PbFe₂SnO₆ [R3, No. 146], +6.75% shear strain between [1-100] and [11-20]; DFT (PBEsol); highest spin magnetic moment among all atomic sites: 3.702 Bohr magnetons